DFT results

DFT-PBEsol run on tetragonal ZnCdGeSe₄ (I-4) finished: low-frequency dielectric constant = 11
DFT (LDA) run on cubic Zn₆SnO₈ (Fm-3m) finished: m_e* = 0.20 mₑ
DFT-r2SCAN run on trigonal RbK₂Br₃ (P-3m1) finished: ΔH_f = -2.1 eV atom⁻¹
DFT-PBEsol run on tetragonal CaZrIr₂ (P4/mmm) (remark: doubtful) finished: N(E) within ~0.2 eV of E_F = 0.380 states/eV per atom, average v_F = 5.338 10⁵ m/s